a-SiO2 with 4.1 F atoms/nm², etch step (*O)2SiF2 + CF2(g) → (*O)SiF2-CF2-*O (CF2 inserting into the Si-O back bond; once the site has reacted with 1 HF), initial bonds (Å) of one Si at the site: F 1.56, F 1.57, O 1.60, O 1.60, bond broken: 1.60 Å, cell area: 1.45 nm² | HSE06-D3(BJ)//r2SCAN+rVV10 (remark: r2SCAN+rVV10 missed its lab check on barriers; one patch of a glass that a learned potential made; one site of one small amorphous model; the surface is metastable, as it has a lower form) | activation energy from the adsorbed state: 0.61 eV | energy of the transition state with respect to the infinitely separated reactants: 0.38 eV | E_a,rev: 1.23 eV | effective barrier (largest energy rise from an earlier to a later state along the pathway): 0.61 eV